DFT results

According to PBEsol, Co2LaPSi (100) (#107) (3.9 Å film) has a net moment of 0.0 μB/atom.

At the DD-RSH-CAM level, Ga2Ge2O7 (#14) shows a calculated widest gap near the Fermi level of 6.587 eV and a calculated gap between filled and empty levels of 6.587 eV.